According to PBEsol, LaAu [Cmcm, #63] (r2SCAN-optimized geometry with lattice parameters a < c < b) has a ballistic-limit conductance per cross-sectional area, current crossing the (001) plane of 0.438 ×10¹⁵ S/m², a ballistic-limit conductance per cross-sectional area, current crossing the (100) plane of 0.455 ×10¹⁵ S/m², a ballistic-limit conductance per cross-sectional area, current crossing the (010) plane of 0.455 ×10¹⁵ S/m², a ballistic-limit conductance per cross-sectional area, current crossing the (110) plane of 0.469 ×10¹⁵ S/m², a ballistic-limit conductance per cross-sectional area, current crossing the (101) plane of 0.483 ×10¹⁵ S/m² and a ballistic-limit conductance per cross-sectional area, current crossing the (011) plane of 0.439 ×10¹⁵ S/m².
At the PBEsol level, LuCd2 [P6/mmm, #191] (remark: not checked against measurements; the lattice has imaginary phonons at 295 K in one or more functionals) shows a ballistic-limit conductance per cross-sectional area, current crossing the (0001) plane of 0.848 ×10¹⁵ S/m², a ballistic-limit conductance per cross-sectional area, current crossing the (10-10) plane of 0.579 ×10¹⁵ S/m², a ballistic-limit conductance per cross-sectional area, current crossing the (11-20) plane of 0.595 ×10¹⁵ S/m², a ballistic-limit conductance per cross-sectional area, current crossing the (10-11) plane of 0.815 ×10¹⁵ S/m² and a ballistic conductance per area, mean over all planes of 0.717 ×10¹⁵ S/m².
According to r2SCAN, CaRh2B2 [Fddd] (r2SCAN structure, axes a < b < c) has a ballistic-limit conductance per cross-sectional area, current crossing the (001) plane of 0.124 ×10¹⁵ S/m², a ballistic-limit conductance per cross-sectional area, current crossing the (100) plane of 0.196 ×10¹⁵ S/m², a ballistic-limit conductance per cross-sectional area, current crossing the (010) plane of 0.206 ×10¹⁵ S/m², a ballistic-limit conductance per cross-sectional area, current crossing the (110) plane of 0.202 ×10¹⁵ S/m², a ballistic-limit conductance per cross-sectional area, current crossing the (101) plane of 0.197 ×10¹⁵ S/m² and a ballistic-limit conductance per cross-sectional area, current crossing the (011) plane of 0.186 ×10¹⁵ S/m².
According to HSE06, pyrite-type rhodium diselenide (r2SCAN-relaxed structure) has a ballistic-limit conductance per cross-sectional area, current crossing the (001) plane of 0.606 ×10¹⁵ S/m², a ballistic-limit conductance per cross-sectional area, current crossing the (110) plane of 0.625 ×10¹⁵ S/m² and a ballistic-limit conductance per cross-sectional area, current crossing the (111) plane of 0.627 ×10¹⁵ S/m².